Simulation summary

cubic Cs2NaAlF6(110) (space group Fm-3m) (film 9.1 angstroms in thickness) was studied in PBEsol+D3, where its ionization energy equals 6.8 eV.

Within DFT-HSE06, In3Al2Sb5(100) (space group I-4m2) (film 9.0 angstroms in thickness) is found to have an ionization energy of 5.0 eV.